Computed values

Sc3CuO (Cmcm) by MACE-MPA-0 (machine-learned potential) → bulk elastic modulus 98 GPa
orthorhombic PbSn3Te4 (#65) by DFT (r2SCAN) → bulk elastic modulus 43 GPa
Be4Si3CN8 (C2) by PET-OMAD-S+D3(BJ) (machine-learned potential) → bulk elastic modulus 248 GPa
cubic VCo3Se4 (#215) by DFT (PBEsol) → bulk elastic modulus 61 GPa
orthorhombic Ti3MoPt (#63) by PET-MAD-S 1.6 (machine-learned potential) → bulk elastic modulus 152 GPa
rhombohedral BeZn3Se3S (#160) by hybrid DFT (HSE06) → bulk elastic modulus 69 GPa
monoclinic Sb6S4Te5 (#8) by PET-MAD-S 1.6+D3(BJ) (machine-learned potential) → bulk elastic modulus 28 GPa
monoclinic Zr4Ta2Si3C2 (#5) by DFT (PBEsol) → bulk elastic modulus 130 GPa
monoclinic Y5ScN6 (#12) by DFT (PBEsol) → bulk elastic modulus 176 GPa
tetragonal AgSbF4 (#123) by WC → bulk elastic modulus 84 GPa
Pd2Pt5Au3Ag (Cm) by EAM (force field) → bulk elastic modulus 228 GPa
trigonal KMgSbBr6 (#149) by hybrid DFT (HSE06) → bulk elastic modulus 13 GPa
tetragonal Hf2MoSi2 (#127) by DFT (r2SCAN) → bulk elastic modulus 183 GPa
FeRu2Ir8 (Cm) by MACE-MPA-0 (machine-learned potential) (remark: not the ground state) → bulk elastic modulus 381 GPa
monoclinic W2Mo2Co (#8) by EAM (force field) → bulk elastic modulus 240 GPa
orthorhombic ZrRh (#63) by DFT (r2SCAN) → bulk elastic modulus 174 GPa